{"formula": "interstitial O near the interface of amorphous Al2O3 on β-Ga2O3(-201)", "case": "4.2 Å into the β-Ga2O3 from interface 1, bonded to 2 O at charge +2, bonded to 3 Ga at charge -2", "xc": "HISS", "remark": "one site in one model; its depth differs with its charge; the same calculation in HSE06 missed its lab check", "(+2/+1) charge-state transition level above the valence-band edge of β-Ga₂O₃ [eV]": 1.23, "(+1/0) charge-state transition level above the valence-band edge of β-Ga₂O₃ [eV]": 1.99}
{"formula": "the reaction CH3N(CH3)CH2CH2* → N(CH3)2* + C2H4* on Al-terminated Ni2Al3(10-11)", "xc": "rev-vdW-DF2", "remark": "this method missed its lab check", "transition-state energy relative to the adsorbed reactant [eV]": 1.24}
{"formula": "β-ZrF4(-111)", "case": "ligand transfer F* + SiCl3(CH3) → Cl* + SiFCl2(CH3), which hands Cl to a top Zr atom (originally bonded to 6 F), 1.80 nm² cell", "xc": "RPBE//r²SCAN+rVV10", "remark": "r2SCAN+rVV10 missed its lab check on barriers", "intrinsic barrier from the adsorbed state [eV]": 0.81, "ETS − E_separated reactants [eV]": 1.31, "backward barrier from the adsorbed product state [eV]": 1.05, "largest cumulative energy rise from any state to a later one on the reaction and desorption pathway [eV]": 1.31}
{"formula": "reaction Co(iPr-amd)2* → Co(CH3CH(CH3)NC(CH2)NCH(CH3)CH3)(iPr-amd)* + H* on Si-terminated CoSi2(111) precovered with 6.1 Co per nm²", "case": "1.49 nm² cell, iPr-amd: N,N'-diisopropylacetamidinate", "xc": "rev-vdW-DF2", "remark": "the program warned about an electronic state", "length of the breaking C-H bond in the transition state [Å]": 1.52, "imaginary frequency of the transition state (magnitude, rigid slab) [cm⁻¹]": 807, "transition-state net Bader charge of the adsorbate [e]": -0.87, "zero-point energy contribution to the forward activation barrier [eV]": -0.11}
{"formula": "bare β-Mo₂N-type tetragonal W₂N(001)", "case": "ordered monolayer of the thiol C8H18S (R-SH → RS* + ½ H2, R = octyl), 5.46 molecules per square nanometre, with 1 in the computational cell", "xc": "rev-vdW-DF2", "remark": "not checked against measurements; the uncoated surface has a lower, rebuilt form", "monolayer formation energy per molecule from the uncoated substrate and the vapor (negative values favorable) [eV]": -2.85, "area-normalised energy of reaction between the uncoated substrate and the vapour (negative when exothermic) [eV/nm²]": -15.5}
{"formula": "cubic MgZn₇Se₈", "sg": "F-43m", "case": "Re substituting for Zn, ordered alloy, 4b site with 4 Se nearest neighbors at an average distance of 2.47 Å, chemical potentials set to those of the pure elements", "xc": "rev-vdW-DF2 with HSE06 band edges", "remark": "not checked against measurements", "ΔHf (EF = E_VBM + Eg/2) [eV]": 4.42, "energetically most favorable charge state, Fermi level halfway between VBM and CBM [e]": 1}
{"formula": "CH₃OH* decomposition to CH₂OH* and H* on the (0001) face of ruthenium carrying 2.5 acetylacetonate groups per square nanometer", "case": "1.59 nm² cell, acac: acetylacetonate", "xc": "rev-vdW-DF2", "remark": "not checked against measurements", "reaction energy for separately adsorbed reactants and products [eV]": -0.08}
{"formula": "monoclinic HfO₂", "case": "defect pair of In substituting for Hf and a Cu interstitial defect, charge +1, spin 1/2, about C1 symmetry, nucleus: Cu with 4 O at 1.90 to 1.93 Å, 1 In at 2.51 Å and 1 Hf at 2.58 Å, part of the defect and with the most spin", "xc": "DD-PBE0 on HSE06 geometries", "remark": "not checked against measurements", "e²Qq/h for ⁶³Cu [MHz]": 21.9}
{"formula": "unmodified ZrO₂(-111) in the monoclinic phase", "case": "ordered monolayer of the phosphonic acid C11H26NO3P (R-PO(OH)2 → RPO3H* + H*, R = 11-aminoundecyl, H* on a surface anion), 4.51 molecules per square nanometre, with 2 in the computational cell", "xc": "rev-vdW-DF2", "remark": "this kind of calculation missed its lab check; such changes were mostly too negative; a proton has passed between the heads, so the equation gives their average form", "ΔWF upon coating (vacuum-level offset, band bending not included) [eV]": -1.21}
{"formula": "bimolecular gas-phase exchange TiHF₃ + AlH₃ → TiH₂F₂ + AlH₂F", "xc": "collision-limit rate theory on PBE0-D3(BJ)//ωB97X-D3(BJ)", "remark": "not checked against measurements; no saddle was found, and the real rate may be far lower; one step's saddle wasn't found in DFT", "base-10 logarithm of an upper limit to the limiting high-pressure rate constant k∞ in cm³ molecule⁻¹ s⁻¹ at 100 °C": -13.3, "base-10 logarithm of an upper limit to the limiting high-pressure rate constant k∞ in cm³ molecule⁻¹ s⁻¹ at 200 °C": -12.2, "base-10 logarithm of an upper limit to the limiting high-pressure rate constant k∞ in cm³ molecule⁻¹ s⁻¹ at 300 °C": -11.5, "base-10 logarithm of an upper limit to the limiting high-pressure rate constant k∞ in cm³ molecule⁻¹ s⁻¹ at 400 °C": -11.0}
{"formula": "8-formula-unit SrZrO₃ perovskite supercell with 1 Mg substituted for Zr and 2 La for Sr", "case": "lowest-energy configuration found, zero stress, space group P1", "xc": "r²SCAN+rVV10", "remark": "not checked against measurements", "⟨Mg–X⟩ bond length [Å]": 2.104, "minimum bond length around Mg [Å]": 2.084, "ECoN(Mg)": 6, "greatest distance of any Mg atom from its ideal site [Å]": 0.02, "greatest distance of any O atom from its ideal site [Å]": 0.58}
{"formula": "0.781 at.% Mg-substituted Ge (Fd-3m, impurity density 3.4×10²⁰ cm⁻³)", "case": "periodic charge-neutral doping, pristine r2SCAN lattice constants, SOC not included, using the L-valley conduction band edge", "xc": "LAK on r²SCAN geometries", "remark": "the same calculation in HSE06 missed its lab check", "theoretical doping-induced change in the separation of the host-like conduction and valence band edges [eV]": -0.117}
{"formula": "clean Mo(110) surface", "case": "C atom (bonded to 3 H and C; one of 4 alike) of intact adsorbed Zr(NEtMe)4, adsorbed at a surface density of 0.65 × 10¹⁴ per cm²", "xc": "r²SCAN on r²SCAN+rVV10 geometries", "remark": "a charge-transfer final state, so the main line may lie higher", "C Bader charge (core-hole state, incl. hole charge) [e]": -1.12, "ΔN_Bader of the adsorbate (core-hole state minus ground state, overestimates charge transfer)": 0.54}
{"formula": "alpha-cristobalite SiO₂ (101) surface carrying 4.9 × 10¹⁴ single silanols/cm²", "case": "band of the bend of OH bonded to Hf and Si (the lower in wavenumber of 2 such; one mode per cell) at the reacting site before the step Hf-O-H* + SiH(NMe2)3 → Hf-O-SiH(NMe2)2* + HNMe2 (earlier: HfCl4 binds at O-H and loses Cl as HCl, then H2O replaces the grafted group's Cl with OH, releasing HCl (three times)), computational cell 1.6 nm² in area", "xc": "r²SCAN+rVV10", "remark": "such values missed their lab check in r2SCAN+rVV10; less sure, as it couples to atoms that were held", "harmonic normal-mode frequency [cm⁻¹]": 521}
{"formula": "cubic GaAl₃P₄", "sg": "P-43m", "case": "Ir substituting for Al, alloy with an ordered atomic arrangement", "xc": "r2SCAN", "remark": "the spin is unsure", "no. of unpaired electrons for defect charge +2": 0.0, "no. of unpaired electrons for defect charge +1": 1, "Ir site-projected magnetic moment inside the PAW augmentation sphere, defect charge +1 [μ_B]": 0.36}
{"formula": "one Zr adatom at the A step of Al(111), the step with a square microfacet", "xc": "RPBE", "remark": "the same calculation in r2SCAN+rVV10 missed its lab check on barriers; the adatom is metastable, as it's lower once it enters or rearranges the surface", "upper-terrace surface diffusion activation energy, hop mechanism [eV]": 0.092, "diffusion barrier for hopping along the lower step edge [eV]": 0.252, "hopping barrier for interlayer transport down the step, measured from the upper-edge site [eV]": 1.174, "ES barrier for descent by hopping, E_saddle(step) − E_saddle(terrace) [eV]": 1.082, "step-descent barrier by exchange, from the upper step edge [eV]": 0.130, "EES (exchange), descent saddle relative to terrace saddle [eV]": 0.038}